At the DFT (LDA) level, rock-salt carborundum (Fm-3m) (remark: doubtful: it includes the strain energy of another functional's geometry) shows an energy relative to the P3m1 phase of 673.7 meV atom⁻¹. At the DFT-PBE level, ordered In0.5Al0.5N (I-42d) shows an energy relative to the P3m1 phase of -91.79 meV atom⁻¹. At the DFT (LDA) level, wurtzite Si0.5Ge0.5 (P6_3mc) (remark: doubtful: it includes the strain energy of another functional's geometry) shows an energy relative to the P3m1 phase of 1.08 meV atom⁻¹. According to revTPSS, ordered Mg0.75Zn0.25O (P4/mmm) (remark: doubtful: it includes the strain energy of another functional's geometry) has an energy relative to the P3m1 phase of -106.1 meV atom⁻¹.